DFT results

| Compound | Space group | System | Functional | Remark | Result |
|---|---|---|---|---|---|
| monoclinic hafnium dioxide | P2_1/c | Ir_Hf center, total magnetic moment 1 μB for q = -4 and 0 μB for q = -5, metastable configuration at q = -5 | HISS | one charge is never the lowest (negative U); an unsure charge correction; the host also self-traps holes; such values missed their lab check | 0 K emission peak width (FWHM) for capture of a VBM hole by the -5 charge state 0.51 eV |
| hexagonal gallium mononitride | - | (V_Ga–B_Ga) defect complex, total spin moment of 2 μB in the -1 charge state and 1 μB in the -2 charge state | DD-r²SCAN | such values missed their lab check | free-to-bound emission linewidth at 0 K (electron capture in charge state -1) 0.42 eV; 0 K emission peak width (FWHM) for capture of a VBM hole by the -2 charge state 0.38 eV |